## α-cristobalite SiO₂(101) surface with 4.9 single silanol groups per nm², band of the bend of OH bonded to La and Si (mixed with the Si-O stretch of OH bonded to La and Si; the 3rd highest in wavenumber of 3 such; one mode per cell) at the reacting site before the step La-O-H* + Hf(NMe2)4 → La-O-Hf(NMe2)3* + HNMe2 (earlier: LaCp3 binds at O-H and loses Cp as CpH, then H2O replaces the grafted group's Cp with OH, releasing CpH (twice)), 1.6 nm² cell
r²SCAN+rVV10 results
remark: not checked against measurements; other bonds also changed, which the equation doesn't show
per-cell infrared absorption intensity for light polarized normal to the surface: 0.9 km/mol